DFT results

We ran DFT (r2SCAN) on RhRuEuGe₂ [I-4m2] and found that its Ru quadrupolar coupling magnitude is 13.1 MHz, its highest zero-field quadrupole resonance frequency of the Ru nuclei is 3.94 MHz, its V_zz at the Rh nucleus is 2.95 ×10²¹ V/m², its η_Q(Rh) is 0.00, its V_zz at the Ge nucleus is 7.30 ×10²¹ V/m² and its η_Q(Ge) is 0.56.
We ran DFT (r2SCAN) on Ba2Pd [I41/amd] and found that its Pd quadrupolar coupling magnitude is 7.69 MHz and its highest zero-field quadrupole resonance frequency of the Pd nuclei is 2.31 MHz.
We ran r2SCAN+rVV10 on TlSe-type In₀.₅Ga₀.₅Se and found that its Ga quadrupolar coupling magnitude is 1.11 MHz, its highest zero-field quadrupole resonance frequency of the Ga nuclei is 0.556 MHz, its V_zz at the Se nucleus is -12.0 ×10²¹ V/m² and its η_Q(Se) is 0.04.
When In₂MgCaCl₆ [R-3] is calculated with r2SCAN+rVV10, the Mg quadrupolar coupling magnitude is 0.233 MHz, the highest zero-field quadrupole resonance frequency of the Mg nuclei is 0.070 MHz, the V_zz at the In nucleus is 1.16 ×10²¹ V/m², the η_Q(In) is 0.00, the In quadrupolar coupling magnitude is 21.6 MHz and the highest zero-field quadrupole resonance frequency of the In nuclei is 3.61 MHz.
When Sr₃RuC₃N₃ [P6₃/m] is calculated with DFT (r2SCAN), the Ru quadrupolar coupling magnitude is 269 MHz, the highest zero-field quadrupole resonance frequency of the Ru nuclei is 80.6 MHz, the V_zz at the C nucleus is -5.24 ×10²¹ V/m², the η_Q(C) is 0.03, the V_zz at the N nucleus is -3.68 ×10²¹ V/m² and the η_Q(N) is 0.03.
We ran DFT (r2SCAN) on AlHf₂ScC [P4/mmm] and found that its Hf quadrupolar coupling magnitude is 5089 MHz, its highest zero-field quadrupole resonance frequency of the Hf nuclei is 1087 MHz, its V_zz at the Al nucleus is 0.03 ×10²¹ V/m², its V_zz at the C nucleus is 0.48 ×10²¹ V/m² and its η_Q(C) is 0.00.
We ran DFT (r2SCAN) on ScAsSe [I4/mmm] and found that its As quadrupolar coupling magnitude is 204 MHz, its highest zero-field quadrupole resonance frequency of the As nuclei is 102 MHz, its V_zz at the Se nucleus is -4.13 ×10²¹ V/m² and its η_Q(Se) is 0.00.
We ran r2SCAN+rVV10 on InNa₃K₂Cl₆ [C2/m] and found that its In quadrupolar coupling magnitude is 34.7 MHz and its highest zero-field quadrupole resonance frequency of the In nuclei is 5.71 MHz.
When V₂PtSrO₈ [P-3m1] is calculated with DFT (r2SCAN), the V quadrupolar coupling magnitude is 0.226 MHz and the highest zero-field quadrupole resonance frequency of the V nuclei is 0.048 MHz.
When Sr2Au15In2 [R-3m] is calculated with DFT (r2SCAN), the In quadrupolar coupling magnitude is 185 MHz and the highest zero-field quadrupole resonance frequency of the In nuclei is 30.9 MHz.
When C₁₅H₁₁ClLiN₃O₄ [P-1] is calculated with r2SCAN+rVV10, the Cl quadrupolar coupling magnitude is 2.35 MHz and the highest zero-field quadrupole resonance frequency of the Cl nuclei is 1.22 MHz.
We ran r2SCAN+rVV10 on TlNa₂SbS₄ [P-42₁c] and found that its S quadrupolar coupling magnitude is 31.7 MHz and its highest zero-field quadrupole resonance frequency of the S nuclei is 15.9 MHz.
When CaLaNi4Si2 [P-6m2] is calculated with DFT (r2SCAN), the La quadrupolar coupling magnitude is 98.4 MHz, the highest zero-field quadrupole resonance frequency of the La nuclei is 21.1 MHz, the V_zz at the Si nucleus is 4.69 ×10²¹ V/m² and the η_Q(Si) is 0.00.
When Sn₃Pt₄Sr₂As [P-4m2] is calculated with DFT (r2SCAN), the As quadrupolar coupling magnitude is 64.9 MHz and the highest zero-field quadrupole resonance frequency of the As nuclei is 32.5 MHz.
We ran DFT (r2SCAN) on Zr3NiRhAuZn3 [P-6] and found that its Ni quadrupolar coupling magnitude is 23.5 MHz, its highest zero-field quadrupole resonance frequency of the Ni nuclei is 11.8 MHz, its V_zz at the Rh nucleus is 15.7 ×10²¹ V/m², its η_Q(Rh) is 0.00, its V_zz at the Zn nucleus is 2.58 ×10²¹ V/m² and its η_Q(Zn) is 0.95.
We ran DFT (r2SCAN) on AlNi₂Tm₂ [Immm] and found that its Al quadrupolar coupling magnitude is 7.82 MHz and its highest zero-field quadrupole resonance frequency of the Al nuclei is 2.21 MHz.
We ran DFT (r2SCAN) on Al₂Ga₂Co₃ [R-3m] and found that its Al quadrupolar coupling magnitude is 5.90 MHz and its highest zero-field quadrupole resonance frequency of the Al nuclei is 1.77 MHz.
When barium nickel tetrafluoride [Cmc2₁] is calculated with r2SCAN+U, the Ni quadrupolar coupling magnitude is 16.0 MHz and the highest zero-field quadrupole resonance frequency of the Ni nuclei is 8.14 MHz.
When CaCo2Si3 [Cmcm] is calculated with DFT (r2SCAN), the Co quadrupolar coupling magnitude is 27.8 MHz and the highest zero-field quadrupole resonance frequency of the Co nuclei is 5.91 MHz.
We ran r2SCAN+U on SrMgCoP₂O₈ [P-1] and found that its Mg quadrupolar coupling magnitude is 9.59 MHz, its highest zero-field quadrupole resonance frequency of the Mg nuclei is 2.79 MHz, its V_zz at the Co nucleus is 8.70 ×10²¹ V/m², its η_Q(Co) is 0.99, its Co quadrupolar coupling magnitude is 88.4 MHz and its highest zero-field quadrupole resonance frequency of the Co nuclei is 16.9 MHz.
When C₁₂H₂₁N₂NaS [P-1] is calculated with r2SCAN+rVV10, the S quadrupolar coupling magnitude is 35.5 MHz and the highest zero-field quadrupole resonance frequency of the S nuclei is 18.0 MHz.
We ran DFT (r2SCAN) on SrAu6Ge2 [C2/m] and found that its Ge quadrupolar coupling magnitude is 21.3 MHz and its highest zero-field quadrupole resonance frequency of the Ge nuclei is 3.38 MHz.
We ran DFT (r2SCAN) on Ag3MnCr2Se6 [C2/m] and found that its Cr quadrupolar coupling magnitude is 1.48 MHz and its highest zero-field quadrupole resonance frequency of the Cr nuclei is 0.820 MHz.
When CuSb(PO4)2 [P21/m] is calculated with DFT (r2SCAN), the Sb quadrupolar coupling magnitude is 64.3 MHz and the highest zero-field quadrupole resonance frequency of the Sb nuclei is 19.1 MHz.